Computed values

crystal	space group	case	theory	remark	result	expt.
Ta6NiPt	Pm-3	-	M06-SX	-	calculated VBM–CBM gap 0.00 eV	-
RuRhCdSn	F-43m	on the lattice of RuRhZnSn	SOGGA11	without LO-TO splitting	top zone-centre optical mode 214 cm-1	-
δ-TaNO	-	-	MS0	-	calculated VBM–CBM gap 1.81 eV	TaNO (P21/c): band gap = 2.5 eV
Rh$_3$Al$_5$	Cmm2, #35	cell parameters taken from Ag$_3$Al$_5$	WC	-	density of states within about 0.2 eV of the Fermi energy 0.513 states/eV per atom	-
Sc$_4$Zr$_2$ZnGaC$_2$	I4/mmm, #139	-	HSE03	doubtful: the cell and its end members may not have kept one structure	ΔE$_{mix}$ vs. P4/mmm Sc$_2$ZrGaC and P4/mmm Sc$_2$ZrZnC -14.06 meV/atom	-
TlHCl	I4/mmm, #139	-	r²SCAN	doubtful: two programs disagree under PBEsol	average nearest-neighbor distance 2.199 Å; c 18.02 Å	-
MgAl2Se4	I-42m	+3% biaxial strain in the (001) plane	r²SCAN	-	E(ε) − E(0) 11.15 meV/atom; average in-plane stress (tensile positive) 2.260 GPa	-
La$_3$Y$_2$Si$_2$O$_{12}$	C2/m, #12	-	r²SCAN	-	density of states within about 0.4 eV of the Fermi energy 0.544 states/eV per atom; Γ-point frequency of the computational cell's topmost phonon branch 705.0 cm-1	-
ScHfIr$_2$	Fm-3m, #225	-	GGA-PBEsol	-	ρ$_{calc}$ 15.09 g/cm3; average nearest-neighbor distance 2.790 Å; length of lattice vector a 6.444 Å; ⟨d$_{NN}$⟩ (Sc site, 8-fold coordination) 2.790 Å	-
Nd$_2$O$_3$	C2/m, #12	-	r²SCAN	-	magnetic moment 0.00 μB/atom	-
ordered CdS$_{0.25}$Se$_{0.75}$	Pm, #6	biaxially strained by +0.8% in the (001) plane	HSE	-	maximum first-shell bond length around sulfur 2.588 Å; out-of-plane strain ε$_⊥$ for the (001) orientation -0.840 %	-
In$_2$Bi$_2$Se$_5$	P-3m1, #164	biaxially strained by -3% in the (0001) plane	BEEF-vdW	without LO-TO splitting	top zone-centre optical mode 173 cm-1	-
Hf$_3$RuZn$_2$	P4/mmm, #123	-	r²SCAN	-	phonon-limited basal-plane resistivity at room temperature 35.22 uOhm cm; ρ$_c$ (phonon-limited, 300 K) 21.91 uOhm cm; total EPC strength λ 0.114; mean free path of electrons at room temperature 14.89 nm	-
Cu$_2$MgSiS$_4$	I-42m, #121	-	PET-OMAD-S (machine-learned potential)	without LO-TO splitting	top zone-centre optical mode 501 cm-1	-
BaSrZnSeO6	F-43m	-	GGA-PBEsol	-	polycrystalline shear modulus in the Voigt-Reuss-Hill approximation 68.72 GPa; Hill Young's modulus E$_H$ 177.0 GPa; Γ-point frequency of the computational cell's topmost phonon branch 659.0 cm-1; Hill-averaged Poisson ratio 0.288; polycrystalline longitudinal elastic wave velocity v$_l$ 5.990 km/s; aggregate shear-wave velocity V$_S$ 3.270 km/s	-
MoCo	Pmma	-	PBEsol+SOC	-	density of states within about 0.4 eV of the Fermi energy 1.012 states/eV per atom	-
Ti$_7$NbC$_4$	R3m, #160	-	optB88-vdW	-	average volume per atom 13.4 Å3/atom	-
LuBiO$_4$	P2/c, #13	-	GGA-PBEsol	-	polycrystalline shear modulus in the Voigt-Reuss-Hill approximation 27.38 GPa; Hill Young's modulus E$_H$ 77.19 GPa; Hill-averaged Poisson ratio 0.410; polycrystalline longitudinal elastic wave velocity v$_l$ 4.249 km/s; aggregate shear-wave velocity V$_S$ 1.663 km/s	-
Pt8Pd2ZnHg	I4/mmm	-	GGA-PBEsol	-	elastic stiffness coefficient c$_{33}$ 303.6 GPa; elastic stiffness coefficient c$_{44}$ 70.30 GPa; Hill-averaged Poisson ratio 0.386; polycrystalline longitudinal elastic wave velocity v$_l$ 4.120 km/s; aggregate shear-wave velocity V$_S$ 1.777 km/s; Debye temperature Θ$_D$ from the average sound velocity 241.7 K	-
CsRbLiRhBr6	P3m1	+1.5% biaxial strain in the (11-20) plane	HSE	-	calculated VBM–CBM gap 2.85 eV	-
BAl2N3	Cc	-	PET-OMat-S (machine-learned potential)	-	average volume per atom 8.9 Å3/atom	-
Y$_3$AgZn$_2$	P-3m1, #164	-	r²SCAN	-	bulk resistivity × MFP, c direction 18.12 10⁻¹⁶ Ω m²	-
Zn$_2$SnTe$_4$	I-4, #82	-	r²SCAN	-	average volume per atom 32.3 Å3/atom	-
Ta4Mo	P-1	-	AM05	-	density of states within about 0.4 eV of the Fermi energy 1.013 states/eV per atom	-